Calculated properties

Calculations on Sc4Mg3Pt (P4/mmm) with DFT-r2SCAN yield a states at the Fermi level per eV per atom of its element (Sc 3d) of 0.88 and a states at the Fermi level per eV per atom of its element (Pt 5d) of 0.18.